SiHF(a) → SiH(a) + F(a) on the Mo(321) facet by harmonic transition-state theory on r²SCAN+rVV10//rev-vdW-DF2 (remark: the same calculation in rev-vdW-DF2 missed its lab check on barriers) → log10 kf(200 °C) in s⁻¹ 7.3, log10 kf(300 °C) in s⁻¹ 8.2, log10 kf(400 °C) in s⁻¹ 8.8, log10 of the site-normalized backward rate constant in s⁻¹ at unit coverages, 300 °C 2.8
reaction HCOOH* → HCO* + OH* on Ru(0001) precovered with 1.9 (Cp) per nm², A = 1.59 nm² by harmonic transition-state theory on RPBE//rev-vdW-DF2 (remark: may be too fast, as any rise to the separated fragments isn't counted; a reactant or product has no intact minimum) → log10 kf(200 °C) in s⁻¹ 7.8, log10 kf(300 °C) in s⁻¹ 8.5, log10 kf(400 °C) in s⁻¹ 9.1